Calculated properties

At the Boltzmann equation in the hybrid HSE06 level, LaCrTeO6 (space group P-31c) (remark: without scattering by spins) shows a ratio of maximum to minimum directional lattice thermal conductivity at 300 K from the Boltzmann transport equation with HSE06 of 1.42, a HSE06 Boltzmann-transport lattice thermal conductivity κ<sub>l</sub> along the poorest-conducting direction at 300 K of 6.51 W m⁻¹ K⁻¹ and a directionally averaged HSE06 κ<sub>L</sub> at 300 K of 8.33 W m⁻¹ K⁻¹. At the HSE06 with spin-orbit coupling where it matters, over all directions level, thallium tin triiodide (space group Cmcm) shows a conduction-band effective mass of 0.35 m₀. According to Meep, on r2SCAN+U with the gap of HSE06, calcite-type FeBO<sub>3</sub> has a wire-grid polarizer extinction ratio at 248 nm of 22.1 dB and a wire-grid transmittance T at λ = 248 nm of 50 %. At the r2SCAN level, Zn<sub>3</sub>BeSe<sub>4</sub> (100) (space group P-43m, cubic) shows a γ<sub>surf</sub> of 0.7 J/m². According to r2SCAN, In<sub>2</sub>GeTe (space group I-42d, tetragonal) has an aa component of the lattice thermal conductivity tensor at 300 K (BTE with r2SCAN force constants) of 5.72 W m⁻¹ K⁻¹, a r2SCAN lattice thermal conductivity κ<sub>L</sub> in the b direction at 300 K from the phonon Boltzmann equation of 5.72 W m⁻¹ K⁻¹, a lattice thermal conductivity along the c axis at 300 K (BTE, r2SCAN) of 5.18 W m⁻¹ K⁻¹, a MFP below which phonons contribute 50% of κ<sub>lat</sub> at 300 K (r²SCAN, BTE) of 101.9 nm, a mean κ<sub>lat</sub> at 300 K with no phonon–isotope scattering (r2SCAN phonon BTE) of 5.61 W m⁻¹ K⁻¹ and a four-phonon scattering rate of heat-carrying phonons normalized to their total rate at 300 K (Boltzmann equation, r2SCAN functional) of 20.1 %. According to HSE06 with independent particles, at 589 nm, SrSnGeO<sub>5</sub> (space group C2/c, monoclinic) (wavelength: 589) has a refractive index n at 589 nm from the HSE06 band structure (below the direct band gap) of 1.80 and a Δn at 589 nm (HSE06 bands, for hν < direct E<sub>g</sub>) of 0.036. At the the bands' velocities (r2SCAN, with PBEsol's spin-orbit correction) level, CaSc<sub>2</sub>Pt<sub>3</sub> (space group P4/mmm, tetragonal) shows a Drude plasma frequency calculated with r2SCAN of 6.09 eV. At the r2SCAN+rVV10 level, Sc<sub>2</sub>Te (001) (space group Pnma, orthorhombic) shows a WF of 3.6 eV.